Calculated properties

ordered Si1.5Ge0.5C3 in #8, -2.4% uniaxial strain along [100] by SevenNet-0 (machine-learned potential) → energy relative to the unstrained cell 5.405 meV/atom, uniaxial stress, positive in tension -7.447 GPa
TlH2N in #11, +0.5% biaxial strain in the (001) plane by rev-vdW-DF2 → hole mass (harmonic mean over directions) 0.856 m_e, energy relative to the unstrained cell -0.027 meV/atom, mean in-plane stress, positive in tension 0.150 GPa
SnHgSe2 in #8 by r²SCAN → density of states within about 0.2 eV of the Fermi level 0.222 states/eV per atom, mean Fermi velocity 5.643 10⁵ m/s
V2Cu in Fmmm by optB88-vdW → density of states within about 0.2 eV of the Fermi level 0.830 states/eV per atom, mean Fermi velocity 3.363 10⁵ m/s
GaScN2 in P-3m1 by HSE (remark: doubtful: it includes the strain energy of another functional's geometry) → formation energy -1.10 eV per atom
Zn4Hg3Se3Te4 in #160, -2% biaxial strain in the (0001) plane by GGA-PBEsol → computed band gap 0.00 eV
ordered InAs0.5Sb0.5 in #8 by r²SCAN → density 5.557 g/cm³, mean distance to the nearest neighbour 2.700 Å
Ca2La2Pd2CuAg in #8, at 1 GPa by r²SCAN → longest distance from Ca to its first shell of neighbours 3.159 Å, change in volume -1.836 %
CoPtCuAl3 in Cmmm by PET-OMat-S (machine-learned potential) → formation energy -0.59 eV per atom
TiTe2 in #186 by DFT-LDA (remark: doubtful: it includes the strain energy of another functional's geometry) → formation energy -0.71 eV per atom; vs experimental value: TiTe2 (P-3m1): formation enthalpy = -50.9 kcal/mol
Mg3Y2CuAu in C2, Amm2 order by HSE → density of states within about 0.4 eV of the Fermi level 0.504 states/eV per atom
CsCl-type CoGa, +1.5% biaxial strain in the (111) plane, other dimensions held by AM05 → density of states within about 0.2 eV of the Fermi level 0.730 states/eV per atom, mean Fermi velocity 2.609 10⁵ m/s, energy relative to the unstrained cell 7.470 meV/atom, mean in-plane stress, positive in tension 6.689 GPa
HP1-SiS2 in #14, +1.2% shear strain between [010] and [100] by rev-vdW-DF2 → hole mass (harmonic mean over directions) 1.391 m_e, energy relative to the unstrained cell 0.118 meV/atom, shear stress 0.147 GPa
Hf2NbB6 in #191 by RPA@r2SCAN → formation energy -0.92 eV per atom
CdHfSi2O7 in #5 by r²SCAN → density 5.684 g/cm³, mean distance to the nearest neighbour 1.717 Å, lattice constant a 6.804 Å, lattice constant c 4.717 Å, β of the conventional cell 102.5 °
Lu3ScO6 in #148 by SevenNet-0 (machine-learned potential) → shear modulus (Hill average) 68.08 GPa, Young's modulus (Hill average) 178.1 GPa, elastic constant C11 261.2 GPa, elastic constant C12 98.29 GPa, elastic constant C13 116.8 GPa, elastic constant C33 209.2 GPa
Mg3Cd4Se7 in R3m by GGA-PBEsol (remark: without LO-TO splitting) → highest zone-center phonon 311 cm⁻¹
FeRh4AuGa2 in #123, +3% biaxial strain in the (001) plane by r²SCAN → computed band gap 0.00 eV
Zr4BN3 in #221, at 6 GPa by r2SCAN+SOC → computed band gap 0.00 eV
Yb4SiSe3 in #65 by SG4 (remark: 4f levels left out) → computed band gap 0.00 eV
Cr4Cu2CN in Pmm2, +1.5% uniaxial strain along [001], other dimensions held by r²SCAN (remark: doubtful) → magnetic moment 0.60 μB per atom
CaAgTe2 in #123, on the lattice of CaAgSe2 by HSE → density of states within about 0.2 eV of the Fermi level 0.299 states/eV per atom, mean Fermi velocity 8.225 10⁵ m/s
vacancy-ordered double perovskite Cs2TeCl6 by GGA-PBEsol → static dielectric constant 7.4
Ir2PtNi in #119 by MS-PBEl → mean Fermi velocity 3.434 10⁵ m/s